DFT results

isolated Zr atom adsorbed at the B-type ledge of Zn(0001) (triangular microfacet geometry) | transition-state theory on PBEsol (remark: the same calculation in r2SCAN+rVV10 missed its lab check on barriers; probably depends on the cell's size; the prefactor is assumed, and may be tenfold off) | on-terrace surface-diffusion hopping rate per path at 25 °C: 0.0017 s⁻¹ | on-terrace surface-diffusion hopping rate per path at 100 °C: 2.9 s⁻¹ | on-terrace surface-diffusion hopping rate per path at 250 °C: 15000 s⁻¹ | on-terrace surface-diffusion hopping rate per path at 400 °C: 1.8e+06 s⁻¹
a single Pd adatom at a B step (with a triangular microfacet) of Ir(111) | transition-state theory on PBEsol with r²SCAN+rVV10's prefactor (remark: the same calculation in r2SCAN+rVV10 missed its lab check on barriers) | on-terrace surface-diffusion hopping rate per path at 25 °C: 4.9e+08 s⁻¹ | on-terrace surface-diffusion hopping rate per path at 100 °C: 2.6e+09 s⁻¹ | on-terrace surface-diffusion hopping rate per path at 250 °C: 1.7e+10 s⁻¹ | on-terrace surface-diffusion hopping rate per path at 400 °C: 4.9e+10 s⁻¹